| formula | symmetry | system | functional | remark | result |
|---|---|---|---|---|---|
| monoclinic PbMnSr2Te4 | P2/m, No. 10 | - | optPBE-vdW | - | formation energy -0.96 eV/atom |
| rhombohedral Al4P2AsSb | R3m, No. 160 | under 2 GPa pressure | r2SCAN | without LO-TO splitting | highest zone-center phonon frequency 450 cm-1 |
| tetragonal AlHf4 | I4/m, No. 87 | - | r2SCAN-L | - | volume 20.9 Å³/atom |
| tetragonal V2LuLaO8 | I-4m2, No. 119 | (001) plane strained biaxially by -0.5% | r2SCAN | - | lattice constant a 7.211 Å; lattice constant c 6.394 Å; density 5.431 g/cm³; mean distance to the nearest neighbour 1.815 Å; shortest distance from La to its first shell of neighbours 2.382 Å; longest distance from La to its first shell of neighbours 2.544 Å |
| tetragonal Y2SbO2 | I4/mmm, No. 139 | - | r2SCAN | - | resistivity times mean free path, ρλ (along c) 5600 10⁻¹⁶ Ω m² |
| rhombohedral RbBrF6 | R-3m, No. 166 | - | LDA | doubtful: it includes the strain energy of another functional's geometry | formation energy -1.81 eV/atom |
| orthorhombic AlGaNbTi | Pmmm, No. 47 | (100) plane strained biaxially by -2% | optB86b-vdW | - | volume 15.8 Å³/atom |
| rhombohedral BiAgSTe | R3m, No. 160 | - | HSE06 | - | computed smallest direct gap 1.723 eV |
| monoclinic YSi | P21/m, No. 11 | - | r2SCAN | - | volume 21.7 Å³/atom |
| trigonal SnSeTe | P-3m1, No. 164 | - | HSE06 | - | computed band gap 0.00 eV |
| Al5N2P2As | R3m | - | r2SCAN | - | lattice constant a 3.586 Å; lattice constant c 44.64 Å; density 3.004 g/cm³; mean distance to the nearest neighbour 2.115 Å; shortest distance from P to its first shell of neighbours 2.274 Å; longest distance from P to its first shell of neighbours 2.343 Å |
| monoclinic Au2MgCa | C2/m, No. 12 | - | SG4 | - | density of states within about 0.4 eV of the Fermi level 0.435 states/eV per atom |
| WPtAg | P4/nmm | - | HSE06 | without LO-TO splitting | highest zone-center phonon frequency 225 cm-1 |
| LuRh2PtB | P4/mmm | - | rev-vdW-DF2 | - | bulk modulus 202 GPa |
| rhombohedral Sn2In2AuSb | R-3m, No. 166 | - | r2SCAN+SOC | doubtful | density of states within about 0.2 eV of the Fermi level 0.380 states/eV per atom |
| orthorhombic KHO | Cmc21, No. 36 | - | MVS | - | computed smallest direct gap 5.038 eV |